Computed values

At the PBEsol on r2SCAN geometries level, Ru on Hf's site in HfB2 (space group P6/mmm) (remark: not checked against measurements; may not be converged with the cell's size) shows a solution energy (against bulk Ru and bulk Hf) of 4.56 eV.
At the r2SCAN on r2SCAN+rVV10 geometries level, a surface Al atom (bonded to 4 O, and to Si of the adsorbate; 1.4 Å below the adsorbate-free surface's top heavy atom) beside reacted SiH2 (turned into H3OSi (with OH from the slab, on Al)) on amorphous Al<sub>2</sub>O<sub>3</sub> surface at a coverage of 7.2 OH per nm² (0.90 nm⁻² coverage) (remark: one small patch, and a learned potential made the glass; the surface is metastable, as it has a lower form; other products may be lower) shows a Bader charge of Al (ground state) of 2.36 e and a Bader charge of Al (with the core hole, counting its charge) of 2.01 e.